First-principles data

1. the gas-phase dissociative ionization e⁻ + CrOCl → CrCl + O⁺ + 2 e⁻: r2SCAN-D4//ωB97X-D3(BJ) (remark: not checked against measurements) Eth (thermochemical, 0 K) 18.92 eV
2. hexagonal CaZn5 (space group #191): PBEsol + Boltzmann transport (remark: the same calculation in r2SCAN missed its lab check) electron mean free path in the a direction at 295 K, as the ρλ product over the electron-phonon resistivity 8.82 nm, EMFP at 295 K, ∥ c (ρλ product / phonon-limited resistivity) 11.7 nm, λe along a (current-weighted, T = 295 K) 9.65 nm, c-axis electron mean free path at 295 K (current-weighted average) 13.2 nm
3. hexagonal Cu3Sn (space group #194): RPBE (remark: not checked against measurements) specific Sharvin conductance, (0001) plane 0.689 ×10¹⁵ S/m², specific Sharvin conductance, (10-10) plane 0.692 ×10¹⁵ S/m², specific Sharvin conductance, (11-20) plane 0.710 ×10¹⁵ S/m², specific Sharvin conductance, (10-11) plane 0.723 ×10¹⁵ S/m², orientation-averaged ballistic conductance per unit area 0.712 ×10¹⁵ S/m²
4. atomic S adsorbed on hydroxylated α-Al2O3(0001), with 15.3 bridging OH per nm², coverage 0.73 per nm²: r2SCAN+rVV10 (remark: not checked against measurements) adsorption energy, defined as E(adsorbate/surface) − E(surface) − E(free adsorbate) -1.53 eV
5. B at a Si site of the [001] Σ5 (310) symmetric tilt grain boundary in C1 (CaF2-type) NiSi2, one solute atom per 0.92 nm²: RPBE (remark: not checked against measurements; the fracture surfaces are metastable; the cut leaves faces that lie above the crystal's plain ones) ΔW_sep per solute atom (Rice-Wang), solute at the most stable site of either fracture surface, negative for embrittlement -0.11 eV
6. pair of neutral Ar and Fe atoms in vacuum, lowest electronic state found, the interaction energy over the bare nuclei's repulsion: scalar-relativistic r2SCAN (remark: not checked against measurements) screening function at an interatomic distance of 1.1 Å 0.00733, screening function at an interatomic distance of 1.2 Å 0.00534, screening function at an interatomic distance of 1.3 Å 0.00384, screening function at an interatomic distance of 1.4 Å 0.00275, screening function at an interatomic distance of 1.5 Å 0.00198, screening function at an interatomic distance of 1.6 Å 0.00144
7. non-crystalline In–Ga–Zn oxide with [In]:[Ga]:[Zn] = 3:1:1, O atom (bonded to 2 In and 1 Ga; to 3 In and 1 Ga without the defect; 2.99 Å from the defect) at interstitial H (charge -1; as a hydroxyl; nearest metals Ga at 2.3 Å, In at 2.5 Å, In at 2.5 Å, In at 2.8 Å and Ga at 2.9 Å): HSE06 on r2SCAN geometries (remark: such values missed their lab check; a learned potential made the glass; it may ionize in a larger cell; metals trap two of the electrons, and in HSE06 such forms are almost never as stable as charge +1; includes a lasting rearrangement of the glass) ¹⁷O quadrupolar coupling constant C_Q 4.18 MHz
8. amorphous SiO2 with 4.1 OH per 100 Å² of surface, reaction O-H* + Mo(PhEt)2 → O-Mo(PhEt)(PhEt·H)* (Mo(PhEt)2 = bis(ethylbenzene)molybdenum) at a full inhibitor layer of butylphosphonic acid (bound by BuPO3H2 + OH* → PC4H10O3* + H2O; 3.4 per nm²), less one molecule per cell,, 1.45 nm² cell: HSE06-D3(BJ)//r2SCAN+rVV10 (remark: not checked against measurements; a spectator ligand has slipped on or left its metal; an unconfirmed saddle; one patch of a glass that a learned potential made; the slab has a lower form) transition-state level, with the zero of energy at the separated reactants 2.30 eV, Ea from the adsorbed state 3.13 eV, TS energy on the inhibited surface relative to that on the uninhibited surface, each at its best site 2.39 eV
9. HF + Si(NH2)3(OSiH3) → SiF(NH2)3 + SiH3(OH) (in water), undissociated molecules at 1 mol/L in pure water, no explicit solvent: LC-ωPBE-D3(BJ)/SMD//B3LYP-D4 (remark: checked against only a few measurements; the continuum hydrates HF too weakly) free-energy change ΔG from reactants to products at 25 °C -37.2 kJ/mol
10. a-InGaZnO4 (cooling rate 3 K/ps), O atom (bonded to 2 In and 1 Ga; to 2 In, 1 Ga and 1 Zn without the defect; 3.36 Å from the defect) at an O vacancy (charge 0; the missing O was bonded to 1 In, 1 Ga and 1 Zn; nearest metals In at 1.7 Å, Zn at 2.0 Å, Ga at 2.1 Å, Zn at 2.8 Å and Ga at 3.1 Å): HSE06 on r2SCAN geometries (remark: such values missed their lab check; a learned potential made the glass; it may ionize in a larger cell) ¹⁷O quadrupolar coupling constant C_Q 4.45 MHz
11. monoclinic HfO2 (space group #14), O-site P, charge +1, on the O site with 3 Hf at 2.04 to 2.14 Å, atom: O with 1 P at 1.78 Å and 3 Hf at 2.11 to 2.23 Å, 1.8 Å from the defect: HSE06 ΔSCF on r2SCAN geometries (remark: such values missed their lab check) O 1s BE shift referenced to the same crystallographic site in the pristine host 1.59 eV, O 1s BE shift referenced to the mean over O sites in the pristine host 1.33 eV
12. hydrogen interstitial (H_i) in a-In-Ga-Zn-O with In:Ga:Zn = 10:1:1, 177-atom sample no. 7, Fermi level at the conduction band minimum, against ½H2: HISS (remark: a learned potential made the glass; not checked against measurements; includes a lasting rearrangement of the glass) minimum formation energy across sites in the -1 charge state (O–H configuration with two electrons trapped nearby) -0.53 eV
13. an isolated pair of neutral Mo and Cs atoms, lowest electronic state found, head-on collision, by centre-of-mass energy: scalar-relativistic LDA (remark: not checked against measurements) distance of closest approach at 1 eV 2.234 angstrom, distance of closest approach at 3 eV 2.036 angstrom, distance of closest approach at 10 eV 1.789 angstrom, distance of closest approach at 30 eV 1.540 angstrom, distance of closest approach at 100 eV 1.246 angstrom, distance of closest approach at 300 eV 0.975 angstrom
14. gaseous In(iPr-fmd)2⁺, singlet, cation of: bis(N,N'-diisopropylformamidinato)indium: ωB97X-D3(BJ) zero-point vibrational energy (ZPVE) 11.872 eV
15. cubic Sc2O3 (space group Ia-3), interstitial Si, in the growth that favours it most, with chemical potentials relative to the elements of 0 eV for Si: r2SCAN with HSE06 band edges (remark: a lower state may be missing; not checked against measurements) E_form at the VBM (q = +2) -3.17 eV, E_form at the VBM (q = +1) 1.78 eV, E_form at the VBM (q = 0) 5.75 eV, E_form at the VBM (q = -1) 10.53 eV, E_form at the VBM (q = -2) 15.37 eV
16. pyrrole adsorbed on Co(0001), with a full layer of H in fcc hollows, coverage 1.19 per nm², intact: rev-vdW-DF2 (remark: not checked against measurements) adsorption energy, defined as E(adsorbate/surface) − E(surface) − E(free adsorbate) -0.45 eV
17. amorphous Ga-Zn mixed oxide with a molar Ga-to-Zn ratio of 2:1, Zn atom (bonded to 4 O at 1.92 to 2.23 Å), defect-free, quenched sample 1: r2SCAN with semicore states (remark: such values missed their lab check; a learned potential made the glass) C_Q(⁶⁷Zn) 30.1 MHz
18. the reaction Pt(CH3)(CO)2* → Pt(CO)2* + CH3* on Si-terminated PtSi(011) (axes b < a < c): harmonic transition-state theory on optB88-vdW//rev-vdW-DF2 (remark: the same calculation in rev-vdW-DF2 missed its lab check on barriers) log10 of the forward rate constant in s⁻¹ at 200 °C 11.3, log10 of the forward rate constant in s⁻¹ at 300 °C 11.6, log10 of the forward rate constant in s⁻¹ at 400 °C 11.8, log10 of the reverse reaction rate per site in s⁻¹ at unit coverages and 300 °C -2.7
19. amorphous In-Zn oxide (In:Zn = 5:1), O atom (bonded to 2 In and 2 Zn; 3.27 Å from the defect) at interstitial H (charge -1; as H on metal; nearest metals In at 1.9 Å, In at 2.0 Å, In at 2.2 Å, In at 3.2 Å and Zn at 3.3 Å): r2SCAN (remark: not checked against measurements; a learned potential made the glass; usually not the lowest form at this charge; without the cell's charged background, about 0.2 eV higher per unit of positive charge; with the core hole its sign may differ) O 1s binding energy shift in the initial-state approximation, relative to the O mean in the pristine film 0.28 eV, change in the atom's initial-state O 1s binding energy on introducing the defect -0.11 eV
20. cubic Cu (space group #225), Si_Cu-O_i pair, 108-site supercell: r2SCAN (remark: not checked against measurements) Eb of the most stable configuration found (Eb > 0 for attraction) 0.644 eV
21. gas-phase reaction Mo(MeCp)(CO)2(NO) + Si(NH2)4 → Mo(NH2)(CO)2(NO) + Si(NH2)3(cyclo[C(CH3)CHCHCHCH]), second reactant: a molecular model of an amino group; surface modeled: silicon nitride: ωB97X-D3(BJ) (remark: another of the model's groups binds in the highest saddle, which may lie too low) ΔSTS (298 K, 1 bar, singlet, step 1 of 2, vs. separated reactants) -224.4 J/(mol K), ZPE contribution to ΔH‡ referenced to infinitely separated reactants (singlet channel, step 1 of 2) 13.3 kJ/mol
22. loss of a C atom from CCHC(C)CHCHCC* to the Ru(0001) surface, leaving CCHCHC(C)CHC* + C*: RPBE//rev-vdW-DF2 (remark: not checked against measurements) reaction energy for separately adsorbed reactants and products -0.57 eV
23. aqueous conversion of AsCl2(OH) and H2O into the AsCl2(OH)2⁻ anion and H⁺: ωB97M-V/C-PCM//B3LYP-D4 with no outer waters and a literature proton hydration energy (remark: the same calculation in ωB97M-V/SMD missed its lab check) negative base-10 logarithm of the acid dissociation constant at 25 °C -3.5
24. [TaCl2(OH)3(H2O)]⁰(aq), octahedral, singlet: ωB97M-V/SMD//B3LYP-D4 with no outer waters Ta charge in Knizia's intrinsic atomic orbital scheme 1.80 e, IAO atomic charge averaged over the Cl ligands -0.53 e, average IAO charge per hydroxide ligand -0.31 e, OH2 ligand group charge from intrinsic atomic orbital analysis 0.20 e, most positive IAO partial charge among the hydrogen atoms 0.448 e